Calculations on H_i at the 90° Si-core Shockley partial in the basal plane of hexagonal silicon carbide (space group P6₃mc) (4H polytype, Burgers vector 1/3⟨1-100⟩, line along ⟨11-20⟩, glide plane (0001), core structure: glide set, with the single-period reconstruction, one defect per 12.3 Å of line) with DFT-r2SCAN (remark: this method missed its lab check in Si; the clean core has a lower form, which was corrected for) yield a binding energy to the dislocation (positive if they attract, charge +1) of 1.52 eV, a binding energy to the dislocation (positive if they attract, charge 0) of 1.99 eV and a binding energy to the dislocation (positive if they attract, charge -1) of 1.21 eV.
With DFT-HSE06, we obtain for polar orthorhombic (Pca21) HfO₂ with Ni on 6.25% of the cation sites and compensating vacancies on 3.12% of the O sites (0 GPa, Hf₃₀Ni₂O₆₂ quasirandom supercell, single configuration, single domain, 1-axis on the long axis, 3-axis on the polarization vector as defined from cubic fluorite) (remark: not checked against measurements) a piezoelectric constant d33 of -0.8 pm/V, a piezoelectric constant d31 of -2.6 pm/V, a piezoelectric constant d32 of -1.6 pm/V, a piezoelectric constant d15 of -1.8 pm/V, a piezoelectric constant d24 of 6.3 pm/V and a piezoelectric constant d33,f of a clamped film (along c) of -1.98 pm/V.
With transition-state theory on RPBE//r²SCAN+rVV10, we obtain for the reaction GeH2(g) + H* → GeH3* (insertion in a surface bond) at a surface Si atom on H-terminated Si(110) (surface cell area 1.25 nm²) (remark: not checked against measurements) a log10 of the rate of crossing the barrier in s⁻¹ (from the gas at 1 Torr, per free site, 400 °C) of 2.5, a log10 of the rate of crossing the barrier in s⁻¹ (from the gas at 1 Torr, per free site, 600 °C) of 2.6, a log10 of the rate of crossing the barrier in s⁻¹ (from the gas at 1 Torr, per free site, 800 °C) of 2.6, a log10 of the rate of crossing the barrier in s⁻¹ (from the gas at 1 Torr, per free site, 1000 °C) of 2.7, a log10 of the rate constant of crossing the barrier in s⁻¹ (from the adsorbed state, 400 °C) of 11.0 and a log10 of the rate constant of crossing the barrier in s⁻¹ (from the adsorbed state, 600 °C) of 11.5.
With RPBE, we obtain for the Al atom adsorbed on Al-terminated D022-Al₃V(101) (unreconstructed surface, lowest-energy termination) (remark: not checked against measurements; this ideal face wouldn't be stable in equilibrium) an effective formation energy (against the bulk, stoichiometric crystal at 300 °C) of -0.41 eV.
With r²SCAN on HSE06 geometries, we obtain for a Mg_In center in bixbyite indium oxide (space group Ia3̄) (charge +1, spin 1, on the In site with 6 O at a mean 2.19 Å, about C1 symmetry, nucleus: O with 1 Mg at 2.20 Å and 2 In at 2.20 to 2.30 Å, with the most spin) (remark: a lower, rearranged state exists) a quadrupole coupling eQVzz/h of ¹⁷O of -11.5 MHz and a net spin on the atom (in its Voronoi cell) of 0.677 electrons.
Calculations on a Cl atom (bonded to B) of intact adsorbed BCl3 on OH-terminated α-cristobalite SiO₂(101) bearing 4.9 single Si–OH groups per square nanometer (adsorbed at an areal density of 0.61/nm²) with r²SCAN+rVV10 yield a bond length Cl-B of 1.81 Å and a height above the adsorbate-free surface's top heavy atom of 2.3 Å.
With PBEsol ΔSCF on r²SCAN+rVV10 geometries, we obtain for a surface Hf atom (bonded to 6 O, and to I of the adsorbate; 1.8 Å below the adsorbate-free surface's top heavy atom; one of 3 alike) beside reacted HfI4 (split into HfI3 (on Hf and O) and I (on Hf)) on hydroxylated (1̄11) face of monoclinic-phase HfO₂ bearing 2.3 terminal and 2.3 bridging OH groups per square nanometer (adsorbed at an areal density of 0.76/nm²) (remark: its lab check passed, but had no case like this; its calibration, in a metal, may not carry over; other products may be lower; less sure for a transition metal in a compound) a core-level Hf 4f7/2 binding energy (from the vacuum level of the adsorbate-free surface, calibrated to one measured line) of 21.03 eV.
Calculations on brittle cleavage parallel to the (100) crystallographic plane of tetragonal titanium dioxide (space group P4₂/mnm) (rutile structure, cleaved between atomic layers 0.50 Å apart, both surfaces O-terminated) with DFT-r2SCAN yield a rigid separation energy (at a rigid opening of 1.05 Å) of 2.262 J/m², a rigid separation energy (at a rigid opening of 1.4 Å) of 2.783 J/m², a rigid separation energy (at a rigid opening of 1.9 Å) of 3.188 J/m², a rigid separation energy (at a rigid opening of 2.6 Å) of 3.423 J/m², a rigid separation energy (at a rigid opening of 3.6 Å) of 3.521 J/m² and a rigid separation energy (rigidly separated, far apart) of 3.543 J/m².